| Formula | Symmetry | Case | Theory | Result |
|---|---|---|---|---|
| silicon carbide | P6_3mc | interstitial Ni at the core of the basal 90° Shockley partial dislocation with Si core atoms, 4H polytype, Burgers vector 1/3⟨1-100⟩, line along ⟨11-20⟩, glide plane (0001), core structure: glide set, with the double-period reconstruction, one defect per 12.3 Å of line | r2SCAN meta-GGA | distance from Ni to its nearest atom (at the core, charge 0) 2.05 Å; Löwdin charge of Ni (at the core, charge 0) 0.61 e; distance of its best site from the core's centre (charge 0) 1.5 Å; excess Voronoi volume of its best site in the clean core (charge 0) 6.9 % |
| silicon | Fd-3m | Ni on an interstitial site at the Shockley partial with a 90° angle between Burgers vector and dislocation line, Burgers vector 1/6⟨112⟩, line along ⟨110⟩, glide plane (111), core structure: glide set, with the double-period reconstruction, one defect per 15.4 Å of line | r2SCAN meta-GGA | distance from Ni to its nearest atom (in the bulk, charge 0) 2.29 Å; Löwdin charge of Ni (in the bulk, charge 0) 0.51 e; relaxation volume (in the bulk, charge 0) 4.3 Å³ |